Calculations on monoclinic ordered HfZr0.5Ti0.5N [P2/m] (2 + 2 superlattice) with SevenNet-l3i5 (machine-learned potential) yield a formation energy of -1.23 eV/atom.
Calculations on wurtzite aluminum nitride [P63mc] with DFT (PBEsol) yield an elastic constant C44 of 111.7 GPa, a Poisson's ratio (Hill average) of 0.253, a Vickers hardness (empirical estimate) of 18.09 GPa, a longitudinal speed of sound in a polycrystal of 10.55 km/s, a transverse speed of sound in a polycrystal of 6.069 km/s and an elastic Debye temperature of 917.4 K. Experimentally, AlN (P63mc) has a C44 of 125 GPa (wurtzite, 298 K), a Poisson's ratio of 0.24 (ceramic, 298 K, hot-pressed), a Knoop hardness of 1230 kgf/mm² (100 g load), a longitudinal speed of sound of 10127 m/s (wurtzite), a transverse speed of sound of 6333 m/s, or 6.333 km/s (wurtzite) and a Debye temperature of 950 K.
With DFT (PBEsol), we obtain for monoclinic Ca1 Cs1 Mg1 Rb1 Sb2 [Pm] (2 + 2 superlattice) (remark: doubtful) a mean electronic relative permittivity of 7.147 and a long-wavelength refractive index (mean over directions) of 2.674.
With MACE-MPA-0 (machine-learned potential), we obtain for orthorhombic Co1 Ni1 Pt2 Ru2 V2 [Pmmm] (1 + 1 superlattice) a formation energy of -0.31 eV/atom.